Simulation summary

compound & system & functional & remark & combined infrared band strength of their stretches prior to the step, for polarisation normal to the surface [km/mol] \\
\hline
a-SiO2 surface at a coverage of 4.1 OH/nm² & those unreacted O-H bonds that were held in place (3 per cell) around the step O-H* + O-Hf(OMe)3* → (O)2Hf(OMe)2* + MeOH (earlier: Hf(OMe)4 monomer binds at O-H and loses OMe as MeOH), simulation cell of 1.5 nm² & finite-field PBEsol & not checked against measurements; one small patch, and a learned potential made the glass; each bond is taken as a local mode & 573 \\